Calculated properties

DFT (r2SCAN) predicts that antimony substituting for gallium in zinc-blende gallium phosphide [F-43m] (total spin moment of 1 μB in the +1 charge state and 0 μB in the 0 charge state) has a mass-weighted displacement ΔQ between the charge states (+1/0) of 4.09 amu^½ Å and a largest displacement of an atom between the charge states (+1/0) of 0.25 Å.

RPBE on r2SCAN+rVV10 geometries predicts that a polar tetragonal (P4mm) PbTiO₃(001) slab between the (001) faces of two short-circuited rhodium electrodes (16 cation planes thick, TiO₂ bottom and PbO top terminations, fcc Rh coherently strained to the film, atomically sharp monodomain model) (remark: not checked against measurements; carriers spilled into the film in r2SCAN+rVV10, so barriers and fields reflect a pinned band edge, not the interface) has a difference between the polarities in the two interfaces' mean electron barrier (polarized up minus down) of 0.55 eV.